Simulation summary

monoclinic BaCrSe2F [P21/m, no. 11], evaluated at temperature T = 600 K
functional: r²SCAN
frequency ω at which the normalized cumulative κL of 100 nm grains reaches 50%: 50 1/cm
frequency ω at which the normalized cumulative κL of 100 nm grains reaches 90%: 137 1/cm

triclinic BaCoNb2O8 [P-1, no. 2], evaluated at temperature T = 300 K
functional: r2SCAN+U
frequency ω at which the normalized cumulative κL of 100 nm grains reaches 50%: 69 1/cm
frequency ω at which the normalized cumulative κL of 100 nm grains reaches 90%: 541 1/cm

rhombohedral Ca2AsI [R-3m, no. 166], evaluated at temperature T = 300 K
functional: r2SCAN+rVV10
frequency ω at which the normalized cumulative κL of 100 nm grains reaches 50%: 64 1/cm
frequency ω at which the normalized cumulative κL of 100 nm grains reaches 90%: 185 1/cm

monoclinic YAsP4 [P21/m, no. 11], evaluated at temperature T = 300 K
functional: r²SCAN
frequency ω at which the normalized cumulative κL of 100 nm grains reaches 50%: 77 1/cm
frequency ω at which the normalized cumulative κL of 100 nm grains reaches 90%: 146 1/cm

RbEu(SO4)2 [C2/c], at 300 K
functional: r²SCAN
frequency ω at which the normalized cumulative κL of 100 nm grains reaches 50%: 44 1/cm
frequency ω at which the normalized cumulative κL of 100 nm grains reaches 90%: 170 1/cm

monoclinic lithium iron orthosilicate [P21/c, no. 14], evaluated at temperature T = 600 K
functional: r2SCAN+U
frequency ω at which the normalized cumulative κL of 100 nm grains reaches 50%: 79 1/cm
frequency ω at which the normalized cumulative κL of 100 nm grains reaches 90%: 204 1/cm

Gd4Al4O11 [Pm], at 600 K
functional: r²SCAN
frequency ω at which the normalized cumulative κL of 100 nm grains reaches 50%: 74 1/cm
frequency ω at which the normalized cumulative κL of 100 nm grains reaches 90%: 463 1/cm

rhombohedral YSc(BO3)2 [R-3, no. 148], evaluated at temperature T = 600 K
functional: r²SCAN
frequency ω at which the normalized cumulative κL of 100 nm grains reaches 50%: 104 1/cm
frequency ω at which the normalized cumulative κL of 100 nm grains reaches 90%: 289 1/cm

trigonal ytterbium oxysulfide [P-3m1, no. 164], evaluated at temperature T = 600 K
functional: r²SCAN
frequency ω at which the normalized cumulative κL of 100 nm grains reaches 50%: 79 1/cm
frequency ω at which the normalized cumulative κL of 100 nm grains reaches 90%: 157 1/cm

monoclinic Pt2IrO6 [C2/m, no. 12], evaluated at temperature T = 600 K
functional: r2SCAN+rVV10
frequency ω at which the normalized cumulative κL of 100 nm grains reaches 50%: 134 1/cm
frequency ω at which the normalized cumulative κL of 100 nm grains reaches 90%: 223 1/cm

CuCoO3 [R-3], at 600 K
functional: r2SCAN+U
frequency ω at which the normalized cumulative κL of 100 nm grains reaches 50%: 133 1/cm
frequency ω at which the normalized cumulative κL of 100 nm grains reaches 90%: 265 1/cm

BaSrZnS3 [Pnma], at 600 K
functional: r2SCAN+rVV10
frequency ω at which the normalized cumulative κL of 100 nm grains reaches 50%: 51 1/cm
frequency ω at which the normalized cumulative κL of 100 nm grains reaches 90%: 123 1/cm